formula; space group; method; result
InGa2Sb3 (indium gallium antimonide); Imm2, no. 44; r2SCAN; "calculated density 5.551 g/cm3; mean nearest-neighbour (NN) spacing 2.684 angstrom; lattice parameter along the a axis 4.430 angstrom; b 13.30 angstrom; unit-cell parameter c 6.288 angstrom; average nearest-neighbor distance at the 4-coordinate Ga site 2.669 angstrom"
NaBaZnSb (sodium barium zinc antimonide); F-43m, no. 216; r2SCAN; K0 26 GPa